Computed values

With PBEsol, we obtain for a 2D sheet of Pt$_{4}$S$_{4}$Se$_{3}$Te (remark: doubtful) an ionization potential of 6.24 eV.

With PBEsol, we obtain for the (0 1 0) surface plane of monoclinic ordered Zr$_{0.5}$Ti$_{0.5}$S$_{2}$ (P2$_{1}$/m) (d$_{slab}$ = 5.5 Å) an ionization potential of 6.13 eV.

Calculations on the (11$\bar{2}$0) surface plane of trigonal AlAs$_{3}$GaIn (P3m1) (d$_{slab}$ = 8.3 Å) with r2SCAN yield an ionization potential of 5.35 eV.

Calculations on a 2D sheet of monoclinic Br$_{4}$Nb$_{2}$S$_{3}$Se (Cm) (3-layer slab) with PBE+D3(BJ) yield an ionization potential of 5.41 eV.

Calculations on the (1 0 0) surface plane of tetragonal Hg$_{2}$MgTe$_{3}$ (I$\bar{4}$m2) (d$_{slab}$ = 9.2 Å) with PBE+D3(BJ) yield an ionization potential of 5.17 eV.

Calculations on a (11-20) film of Na2HCl (about 7 Å thick ({110} on the underlying cubic axes), with Br for the outermost Cl) with HSEsol yield an ionization potential of 5.78 eV.

With HSE06, we obtain for the (11$\bar{2}$0) surface plane of hexagonal C$_{2}$GaV (P6$_{3}$mc) (d$_{slab}$ = 8.3 Å) an ionization potential of 4.88 eV.

Calculations on the (1 0 0) surface plane of orthorhombic HfO$_{2}$ (Pca2$_{1}$) (d$_{slab}$ = 7.8 Å) with PBE yield an ionization potential of 7.40 eV.

Calculations on a sheet of W2S3Se (Cm) (1 layer) with optB88-vdW (remark: doubtful) yield an ionization potential of 5.41 eV.

With LDA, we obtain for a sheet of Sb6STe8 (C2/m) (1 layer) an ionization potential of 5.01 eV.

With PBE, we obtain for a sheet of SnBiSbTe4 an ionization potential of 5.09 eV.

With AM05, we obtain for the (11-20) surface of Cd4S3Se (P3m1) (8.5 Å film) an ionization potential of 6.04 eV.

Calculations on the (1 1 0) surface plane of tetragonal ordered Sr$_{0.5}$Ca$_{0.5}$Te (P4/mmm) (d$_{slab}$ = 16.2 Å) with PBEsol+D3(BJ) yield an ionization potential of 4.35 eV.

With PBE+D3, we obtain for the (010) surface of Mg2Zn3Te5 (R3m) (4.4 Å film) an ionization potential of 5.65 eV.

Calculations on the (100) surface of MgCdZnO3 (Imm2) (5.0 Å film) with PBEsol yield an ionization potential of 5.42 eV.

Calculations on a thin (0001)-oriented layer of LiNbO$_{3}$ (around 9 angstroms thick, outermost lithium swapped out for potassium) with PBE yield an ionization potential of 3.31 eV.